Simulation summary

Formula	Space group	Case	Theory	Remark	Result
Cu2Sn3	P63/mmc	-	r²SCAN+rVV10	-	density of states N(E) averaged over approximately EF ± 0.2 eV 0.379 states/eV per atom
TiNiGe2	P4/nmm	(101) surface, 10.1 Å film	HISS	-	density of states N(E) averaged over approximately EF ± 0.2 eV 0.431 states/eV per atom
InSb2Se	R3m	nanosheet, 3-layer-thick film	HSEsol	-	density of states N(E) averaged over approximately EF ± 0.2 eV 0.332 states/eV per atom
CaY3	P63/mmc	(0001) surface, 11.4 Å film	hybrid DFT (HSE06)	-	density of states N(E) averaged over approximately EF ± 0.2 eV 2.235 states/eV per atom
LaCo2	P6/mmm	(11-20) surface, 9.7 Å film	DFT (r2SCAN)	-	density of states N(E) averaged over approximately EF ± 0.2 eV 0.683 states/eV per atom; spin polarization ratio near the Fermi energy -32.56 %; maximum site-projected spin moment 1.756 μ_B
Sc4RhCu2Ga	R-3m	(10-10) slab, slab thickness = 4.0 Å	DFT (r2SCAN)	-	density of states N(E) averaged over approximately EF ± 0.2 eV 0.966 states/eV per atom
CaScPt2Al	I-4m2	(100) slab, slab thickness = 8.3 Å	HSEsol	-	density of states N(E) averaged over approximately EF ± 0.2 eV 0.463 states/eV per atom
Fe7Ni3	C2/m	(100) slab, slab thickness = 12.6 Å	DFT (PBEsol)	-	density of states N(E) averaged over approximately EF ± 0.2 eV 1.174 states/eV per atom; spin polarization ratio near the Fermi energy -31.58 %; maximum site-projected spin moment 2.908 μ_B
NdRhSi3	I4mm	-	v2-sregTM	-	density of states N(E) averaged over approximately EF ± 0.2 eV 0.398 states/eV per atom; spin polarization ratio near the Fermi energy 20.78 %; maximum site-projected spin moment 2.867 μ_B
BaAg2BiAs	P4/nmm	(100) slab, slab thickness = 7.0 Å	HSEsol	doubtful	density of states N(E) averaged over approximately EF ± 0.2 eV 0.387 states/eV per atom
NbW2Mo	Immm	-	DFT (r2SCAN)	-	density of states N(E) averaged over approximately EF ± 0.2 eV 0.404 states/eV per atom; average Fermi velocity 7.816 10⁵ m/s
Sc2AsSe	R-3m	-	DFT (PBEsol)	-	density of states N(E) averaged over approximately EF ± 0.2 eV 0.407 states/eV per atom; average Fermi velocity 5.788 10⁵ m/s; shear modulus (VRH average) 56.96 GPa; E_VRH 141.0 GPa; elastic stiffness c11 163.3 GPa; elastic stiffness c12 46.40 GPa
BaPd2Au	R-3m	(10-10) slab, slab thickness = 4.0 Å	r²SCAN+SOC	-	density of states N(E) averaged over approximately EF ± 0.2 eV 0.442 states/eV per atom
TiPdNiSn	F-43m	(110) slab, slab thickness = 11.0 Å	DFT (LDA)	-	density of states N(E) averaged over approximately EF ± 0.2 eV 0.929 states/eV per atom
La2Sb	Pnma	(100) slab, slab thickness = 10.3 Å	DFT (r2SCAN)	-	density of states N(E) averaged over approximately EF ± 0.2 eV 1.111 states/eV per atom
PdAl2	-	slab model of the (110) surface, approximately 15 Å thick, with Si on the outermost Al sites	DFT (PBEsol)	-	density of states N(E) averaged over approximately EF ± 0.2 eV 0.473 states/eV per atom
Fe5Co3PtNi	P4mm	(110) slab, slab thickness = 3.8 Å	DFT (PBEsol)	-	density of states N(E) averaged over approximately EF ± 0.2 eV 0.785 states/eV per atom; spin polarization ratio near the Fermi energy -57.07 %; maximum site-projected spin moment 3.022 μ_B
Mo5Ir4Rh	P4/mmm	(110) surface, 5.8 Å film	DFT (PBEsol)	-	density of states N(E) averaged over approximately EF ± 0.2 eV 1.134 states/eV per atom
La3Zn2Al	P4/mmm	(110) slab, slab thickness = 10.4 Å	DFT (r2SCAN)	-	density of states N(E) averaged over approximately EF ± 0.2 eV 0.848 states/eV per atom
LaRhNiAl2	P4/nmm	-	hybrid DFT (HSE06)	-	density of states N(E) averaged over approximately EF ± 0.2 eV 0.455 states/eV per atom
MgRh3In2	P-3m1	(10-10) slab, slab thickness = 7.7 Å	DFT (LDA)	-	density of states N(E) averaged over approximately EF ± 0.2 eV 0.468 states/eV per atom
WRh2Cu	I4/mmm	(100) slab, slab thickness = 5.8 Å	DFT (r2SCAN)	-	density of states N(E) averaged over approximately EF ± 0.2 eV 1.028 states/eV per atom
ScRhPtIn	I-4m2	(100) slab, slab thickness = 6.4 Å	DFT (r2SCAN)	-	density of states N(E) averaged over approximately EF ± 0.2 eV 0.516 states/eV per atom
Ir6Al2B	Fm-3m	(111) slab, slab thickness = 18.1 Å	rMS-RPBEl	-	density of states N(E) averaged over approximately EF ± 0.2 eV 0.635 states/eV per atom
La2Zn3Al6	P-62m	(10-10) surface, 13.4 Å film	mBEEF	-	density of states N(E) averaged over approximately EF ± 0.2 eV 0.490 states/eV per atom
FePt2Au	-	slab model of the (11-20) surface, approximately 8 Å thick, with Ag on the outermost Au sites	DFT (LDA)	-	density of states N(E) averaged over approximately EF ± 0.2 eV 0.787 states/eV per atom; spin polarization ratio near the Fermi energy -36.33 %; maximum site-projected spin moment 3.115 μ_B
Nb4W3	Cm	(010) surface, 6.4 Å film	DFT (PBEsol)	-	density of states N(E) averaged over approximately EF ± 0.2 eV 1.184 states/eV per atom
Ti4CrGe3	I4/mcm	(101) slab, slab thickness = 8.8 Å	hybrid DFT (HSE06)	-	density of states N(E) averaged over approximately EF ± 0.2 eV 0.557 states/eV per atom
Ca2BiAs	P4/mmm	-	DFT (PBEsol)	doubtful	density of states N(E) averaged over approximately EF ± 0.2 eV 0.375 states/eV per atom; average Fermi velocity 9.043 10⁵ m/s
BaAsF	Cmcm	(001) slab, slab thickness = 8.7 Å	r²SCAN+SOC	doubtful	density of states N(E) averaged over approximately EF ± 0.2 eV 0.277 states/eV per atom
Zr3Se	-	slab model of the (110) surface, ~8 Å thick	mTASK	-	density of states N(E) averaged over approximately EF ± 0.2 eV 0.781 states/eV per atom
BaCu2Sb2	P4/nmm	(100) slab, slab thickness = 4.6 Å	DFT (LDA)	-	density of states N(E) averaged over approximately EF ± 0.2 eV 0.466 states/eV per atom